Compound	Symmetry	System	Functional	Substitution energy [eV]
CuSbS2	P-1	Co substituting for Cu (2-fold site), 1 in 8	r²SCAN	0.55